DFT results

crystal	symmetry	system	method	remark	bulk modulus [GPa]	expt.
ordered Ga0.5Al0.5P0.5Sb0.5	Pmc2_1	lattice parameters set to GaAlAsSb values	r2SCAN meta-GGA	-	52	-
COSe	R3m	lattice parameters set to COS values	HSE06+D3(BJ)	-	11	-
RuW	Pmma	-	DFT (PBEsol)	-	326	-
AgK5O2Se	P4/mmm	-	PET-MAD-S 1.6 (machine-learned potential)	-	27	-
CdZn5S2Se4	P1	-	Stillinger-Weber (force field)	-	73	-
Cd3S2Se	R3m	-	PET-OMat-S (machine-learned potential)	-	50	-
Cu2Ta	Immm	-	PET-OMat-S (machine-learned potential)	doubtful: it relaxed to a cell whose proportions differ from the given one's by over 8%	165	-
CuCaSrO2F2	Cmcm	lattice parameters set to SrPbCuO2F2 values	r2SCAN meta-GGA	-	70	-
Ni2Co2Fe3Mn3	P4mm	-	SevenNet-l3i5 (machine-learned potential)	-	205	-
ZrNbAg12Sb2	I4/mmm	-	r2SCAN meta-GGA	-	96	-
Sn2Ru	Fm-3m	-	HSE12s	-	127	-
TiMo6Cr	Cmmm	-	SevenNet-0 (machine-learned potential)	-	224	-
In4NP2As	P3m1	-	PET-MAD-S 1.6 (machine-learned potential)	-	71	-
Ag8Ni	I4/mmm	-	EAM (force field)	-	112	-
MgPb3Sn2Te6	P3m1	-	r2SCAN meta-GGA	-	44	-
ZrWS4	P2/m	-	rev-vdW-DF2	-	46	-
Ag2CdBr2I2	P1	-	PET-OMat-S (machine-learned potential)	-	11	-
GaZnAgIr	F-43m	-	PET-OMat-S (machine-learned potential)	-	142	-
tellurium (Te)	P4_1	-	rev-vdW-DF2	-	18	Te (hexagonal, P3121): bulk modulus = 23.02 GPa
Fe2Pt2PdMn2Ni	C2/m	-	PET-OMat-S (machine-learned potential)	-	121	-
Pd2Co5Fe3	P3m1	-	EAM (force field)	-	160	-
Ag3Sr	Pmmn	-	MACE-MPA-0 (machine-learned potential)	-	31	-
RuVLiSi	F-43m	lattice parameters set to LiTaRuSi values	DFT (PBEsol)	-	123	-
TiZr3N	Pm-3m	-	MACE-MPA-0 (machine-learned potential)	-	124	-